Computed values

r2SCAN+rVV10 gives a surface Si atom (bonded to H and 2 Si, and to C of the adsorbate; 0.1 Å above the adsorbate-free surface's top heavy atom; one of 2 alike) beside reacted 3-hexyne (inserted into a surface Si-Si bond) on Si(100)-(2×1), with one H on each dimer atom (coverage 0.85 per nm²) (remark: other products may be lower) a d(Si–H) of 1.50 Å, a length of the shortest silicon–silicon bond of 2.35 Å, a max. Si-Si bond distance of 2.36 Å and a distance from surface Si to the bonded C atom of the adsorbate of 1.89 Å.